Calculated properties

[CCSD(T)//ωB97X-D3(BJ)] gas-phase dissociative electron attachment e⁻ + SiMe2(NCO) → SiMe(NCO) + CH3⁻ (remark: not checked against measurements): thermodynamic threshold (T = 0 K) = 2.32 eV
[r2SCAN+rVV10] monoclinic HfO2 (P21/c) with Ca on 3.12% of its metal sites, 1.56% of its O sites vacant as charge compensation and an extra 1.56% vacant without it, fully relaxed Hf31CaO62 supercell, one special quasi-random structure (remark: not checked against measurements): energy relative to the polar o-phase (Pca2_1) = -32.0 meV per formula unit